compound; symmetry; case; theory; result
tetragonal NiWTi2; #123; -; r2SCAN+rVV10; "density of states within about 0.2 eV of the Fermi level 0.849 states/eV per atom; mean Fermi velocity 3.555 10⁵ m/s"
rhombohedral CuCo3W2; #166; -; LDA (VWN); "density of states within about 0.2 eV of the Fermi level 1.426 states/eV per atom; largest spin moment on one atom 0.000 μB"
cubic Mo5Ta3; #229; lattice parameters set to V3Mo5 values; PBEsol; density of states within about 0.2 eV of the Fermi level 0.436 states/eV per atom
delta-Sb2Te; -; ε_biax = +3% in the (0001) plane; r2SCAN+D3(BJ); "density of states within about 0.2 eV of the Fermi level 0.061 states/eV per atom; energy relative to the unstrained cell 13.27 meV/atom; mean in-plane stress, positive in tension 2.219 GPa"
hexagonal InRe; #191; -; AM05; density of states within about 0.2 eV of the Fermi level 0.381 states/eV per atom
tetragonal Rh3Nb2Mg; #123; -; PBEsol; "density of states within about 0.2 eV of the Fermi level 0.858 states/eV per atom; Drude plasma energy (mean over directions) 5.798 eV; Drude plasma energy (in the basal plane) 6.150 eV; Drude plasma energy (along c) 5.021 eV; resistivity times mean free path, ρλ (mean over directions) 7.780 10⁻¹⁶ Ω m²; resistivity times mean free path, ρλ (in the basal plane) 6.810 10⁻¹⁶ Ω m²"
Ta2Ti2GeSi; P4mm; on the lattice of Zr2Ti2GeSi; PBEsol; density of states within about 0.2 eV of the Fermi level 0.725 states/eV per atom
rhombohedral Zr2LaCaO6; #155; lattice parameters set to CaLaTi2O6 values; r2SCAN; density of states within about 0.2 eV of the Fermi level 0.366 states/eV per atom
trigonal Pt3TeSSe4; #156; ε_biax = +1% in the (0001) plane; LDA; density of states within about 0.2 eV of the Fermi level 0.307 states/eV per atom
VIrNi; P63/mmc; -; PBEsol+SOC; density of states within about 0.2 eV of the Fermi level 0.949 states/eV per atom
orthorhombic GeSiC; #44; -; r2SCAN; density of states within about 0.2 eV of the Fermi level 0.041 states/eV per atom
Ta4Cu; Fmmm; -; PBEsol; "density of states within about 0.2 eV of the Fermi level 1.010 states/eV per atom; shear modulus (Hill average) 54.71 GPa; Young's modulus (Hill average) 150.2 GPa; Poisson's ratio (Hill average) 0.373; longitudinal speed of sound in a polycrystal 4.123 km/s; transverse speed of sound in a polycrystal 1.858 km/s"
rhombohedral NiRh3Ca2; #166; -; LDA; density of states within about 0.2 eV of the Fermi level 0.930 states/eV per atom
tetragonal LaO2; #139; -; PBEsol; "density of states within about 0.2 eV of the Fermi level 0.387 states/eV per atom; mean Fermi velocity 5.486 10⁵ m/s; Drude plasma energy (mean over directions) 5.097 eV; Drude plasma energy (in the basal plane) 1.281 eV; Drude plasma energy (along c) 8.641 eV; resistivity times mean free path, ρλ (mean over directions) 11.47 10⁻¹⁶ Ω m²"
tetragonal GaZr2; #140; -; HISS; density of states within about 0.2 eV of the Fermi level 0.763 states/eV per atom
cubic CdAu2Sc; #225; -; r2SCAN; "density of states within about 0.2 eV of the Fermi level 0.504 states/eV per atom; mean Fermi velocity 7.271 10⁵ m/s"